ZnCdGeO4 [Pmma]
functional: GGA-PBEsol
bulk modulus: 157 GPa

ordered Ge0.3Si0.7 [Imm2]
functional: PET-OMat-S (machine-learned potential)
bulk modulus: 77 GPa